Computed values

* amorphous InGaZnO_x (In/Ga/Zn molar ratio 2/3/1), O atom (bonded to 3 Ga; 2.24 Å from the defect) at an O vacancy holding one H (charge +1; as H on metal; the missing O was bonded to 1 In and 2 Ga; nearest metals Ga at 1.6 Å, In at 2.5 Å, Ga at 2.8 Å, Ga at 2.8 Å and In at 3.2 Å): HSE06 on r²SCAN geometries (remark: such values missed their lab check; a learned potential made the glass; includes a lasting rearrangement of the glass) ¹⁷O C_Q 5.35 MHz
* amorphous InGaZnO_x (In/Ga/Zn molar ratio 2/1/3), O atom (bonded to 1 In and 2 Zn at 1.87 to 2.05 Å), defect-free, quenched sample 7: DFT-r2SCAN (remark: such values missed their lab check; a learned potential made the glass) ¹⁷O C_Q 5.56 MHz, quadrupolar asymmetry 0.46